Computed values

SnGeTe2 (Cmcm)
functional: optB88-vdW
density of states within about 0.4 eV of the Fermi energy: 0.266 states/eV per atom

Y2NiAl8 (P4/mmm), neutral Ni-on-Al antisite (site 3 of 3), periodic cell with 33 atoms
functional: r²SCAN+rVV10
density of states within about 0.4 eV of the Fermi energy: 0.304 states/eV per atom

Nb4Co3 (P6/mmm)
functional: r2SCAN
density of states within about 0.4 eV of the Fermi energy: 1.010 states/eV per atom
VRH shear modulus G: 114.2 GPa
E_Hill: 292.1 GPa
C11: 405.1 GPa
C12: 128.0 GPa
C13: 122.3 GPa

Ca2Ir2Al3 (C2/m), neutral Ca vacancy, 28-atom cell
functional: HSE06
density of states within about 0.4 eV of the Fermi energy: 0.386 states/eV per atom

HfTaS2Te2 (P3m1), neutral Ta-on-Te antisite (next to 3 Ta), periodic cell with 24 atoms
functional: r²SCAN+D3(BJ)
density of states within about 0.4 eV of the Fermi energy: 0.375 states/eV per atom

AgCu2O4 (C2/c), F atom occupying an O lattice site, sublattice concentration 1/16
functional: r2SCAN
density of states within about 0.4 eV of the Fermi energy: 0.407 states/eV per atom

L10 NiFe (P4/mmm), Re substituting for Ni, 25% Re
functional: r²SCAN+rVV10
density of states within about 0.4 eV of the Fermi energy: 0.862 states/eV per atom
spin polarisation of the electronic states near the Fermi level: -4.44 %
net spin magnetic moment per cell: 10.73 μ_B
largest single-site spin moment (m_max): 2.611 μ_B

La5Sn2O12 (C2/m)
functional: HSE12s
density of states within about 0.4 eV of the Fermi energy: 0.760 states/eV per atom

Hf3Cu2Zn3 (P-62m)
functional: r²SCAN+rVV10
density of states within about 0.4 eV of the Fermi energy: 0.728 states/eV per atom

HfCoAl5 (P4/mmm), neutral Al-on-Hf antisite, periodic cell with 28 atoms
functional: PBEsol
density of states within about 0.4 eV of the Fermi energy: 0.372 states/eV per atom

ZrMo3C2N2 (C2/m), neutral Mo-on-N antisite, periodic cell with 32 atoms
functional: r2SCAN
density of states within about 0.4 eV of the Fermi energy: 0.316 states/eV per atom

B6N3P2As (P3m1), neutral N-on-P antisite (site 2 of 2), periodic cell with 48 atoms
functional: PBEsol
density of states within about 0.4 eV of the Fermi energy: 0.055 states/eV per atom

Y2AuZn (P4/mmm), neutral Au vacancy, periodic cell with 32 atoms
functional: MS-PBEl
density of states within about 0.4 eV of the Fermi energy: 0.687 states/eV per atom

Yb2CdS4 (I41/amd), Bi substituting for Cd, 1 in 4
functional: LDA
remark: doubtful
density of states within about 0.4 eV of the Fermi energy: 0.150 states/eV per atom

Zr15C11NO3 (Cm)
functional: r²SCAN+SOC
density of states within about 0.4 eV of the Fermi energy: 0.288 states/eV per atom

ThCr2Si2-type SrCo2Si2, neutral Si vacancy, periodic cell with 25 atoms
functional: r2SCAN
density of states within about 0.4 eV of the Fermi energy: 0.521 states/eV per atom